DFT results

- gaseous MnCp(CO)2(PH3), name: dicarbonyl(cyclopentadienyl)(phosphine)manganese: ωB97X-D3(BJ) shortest Mn-C distance (center to ligand) 1.784 Å, longest Mn-C distance (center to ligand) 2.138 Å, Mn-P distance 2.175 Å, C-Mn-C angle 93 degrees, C-Mn-Cp angle 124 degrees, C-Mn-P angle 92 degrees